Formula & Symmetry & Case & Functional & Calculated band gap Eg [eV] \\
\hline
HfZrSe4 & C2/m & +1.5% biaxial strain in the (100) plane, other dimensions held & r2SCAN+rVV10 & 0.75 \\
Sn2GeSiO8 & Cmmm & -1.2% uniaxial strain along [001] & HSE06@PBE & 3.36 \\
GaAlN2 & Cm & Cm order with 56% unlike pairs & DFT (r2SCAN) & 3.52 \\
In2GaAlN4 & Ama2 & - & B3LYP & 2.39 \\